{"formula": "MgCd2C3N6", "sg": "C2/m", "xc": "r²SCAN", "volume [Å³ per atom]": 12.4}